Our DFT code (r2SCAN) predicts that 10^17.5 cm⁻³ Al-doped 4H-SiC from growth at 1500 °C and anion share 1 (remark: an upper limit) has a log10 of the compensating charge per cm³ of 12. Our DFT code (r2SCAN) predicts that GaAs incorporating 50% GaP and 10^17.45 zinc atoms per cm³, grown at 550 °C with anion share 0.57 under a hydrogen pressure of 10^−1 bar and subsequently heat-treated at 550 °C (remark: an upper limit) has a log10 of the compensating charge per cm³ of 12. VASP (PBEsol with hybrid band edges) gives MoS2 grown at 700 °C (anion share 0.6) with Nb at a doping level of 10^19 cm⁻³ (remark: an upper limit) a log10 of the compensating charge per cm³ of 12. Our DFT code (r2SCAN) predicts that BP grown at 1100 °C (anion share 0.5) with Be at a doping level of 10^18.25 cm⁻³ (remark: an upper limit) has a log10 of the compensating charge per cm³ of 12. Our DFT code (r2SCAN) gives a crystal of silicon grown at 900 °C with gallium impurities at a density of 10^19.63 cm⁻³ (remark: an upper limit) a log10 of the compensating charge per cm³ of 12. VASP (PBEsol with hybrid band edges) gives InAs incorporating 47% GaAs and 10^16.1 beryllium atoms per cm³, grown at 500 °C with anion share 0.2 under a hydrogen pressure of 10^−1 bar and subsequently heat-treated at 400 °C (remark: an upper limit) a log10 of the compensating charge per cm³ of 12. HSE06 (33% exact exchange in cubic BN) defect energies in mass action gives BAs grown at 850 °C (anion share 1) with Be at a doping level of 10^19.25 cm⁻³ (remark: an upper limit) a log10 of the compensating charge per cm³ of 12. VASP (PBEsol) predicts that a crystal of GaP with zinc doping of 10^18.5 per cm³, thermally annealed at 500 °C following 700 °C growth at anion share 0.2 under hydrogen at 10^−2 bar (remark: an upper limit) has a log10 of the compensating charge per cm³ of 12. HSE06 defect energies with PBEsol corrections predicts that Cu2O, doped with 10^17 cm⁻³ Li, grown at 630 °C with anion share 0 (remark: an upper limit) has a log10 of the compensating charge per cm³ of 12. VASP (PBEsol) gives WS2, doped with 10^20.7 cm⁻³ Ta, grown at 600 °C with anion share 0.3 and 10^−3.5 bar of hydrogen, annealed at 425 °C (remark: hydrogen from H2 or its compound with the anion, whichever gives it the lower chemical potential; an upper limit) a log10 of the compensating charge per cm³ of 12. Our DFT code (r2SCAN) gives a crystal of SnS with sodium doping of 10^18.5 per cm³, thermally annealed at 250 °C following 300 °C growth at anion share 1 under hydrogen at 10^−2 bar (remark: hydrogen from H2 or its compound with the anion, whichever gives it the lower chemical potential; an upper limit) a log10 of the compensating charge per cm³ of 12. HSE (25% exact exchange in Si, 33% in Ge) defect energies with mass action gives germanium–silicon with 46% silicon content, grown at 750 °C and doped with gallium to 10^19.6 atoms/cm³ (remark: an upper limit) a log10 of the compensating charge per cm³ of 12. Our DFT code (r2SCAN) predicts that a crystal of AlN with magnesium doping of 10^16.1 per cm³, thermally annealed at 600 °C following 1100 °C growth at anion share 1 under hydrogen at 10^0 bar (remark: hydrogen from H2 or its compound with the anion, whichever gives it the lower chemical potential; an upper limit) has a log10 of the compensating charge per cm³ of 12. Our DFT code (r2SCAN) predicts that Ge–50% Si alloy with gallium doping of 10^20 cm⁻³, grown at 900 °C under a hydrogen partial pressure of 10^−2.5 bar and post-annealed at 400 °C (remark: an upper limit) has a log10 of the compensating charge per cm³ of 12. Our DFT code (r2SCAN) predicts that silicon–germanium with 25% germanium content, grown at 900 °C and doped with gallium to 10^19.5 atoms/cm³ (remark: an upper limit) has a log10 of the compensating charge per cm³ of 12. HSE (33% exact exchange) defect energies in mass action predicts that a crystal of GaAs with beryllium doping of 10^18.3 per cm³, thermally annealed at 575 °C following 575 °C growth at anion share 0.5 under hydrogen at 10^−0.5 bar (remark: an upper limit) has a log10 of the compensating charge per cm³ of 12.